First-principles data

A nanosheet of TiPt<sub>2</sub>S<sub>2</sub>Se<sub>4</sub> (-1% uniaxial strain along a shortest lattice vector) was studied in SCAN (remark: doubtful: the k-points may have missed a band edge, or a crossing of bands), where its electron effective mass equals 0.45 mₑ.
tetragonal BaPbTiSnO<sub>6</sub> (P4<sub>2</sub>/mmc, #131) was studied in TPSS (remark: doubtful: it includes the strain energy of another functional's geometry), where its total-energy difference E − E(ordered F-43m) equals 1.155 meV atom⁻¹.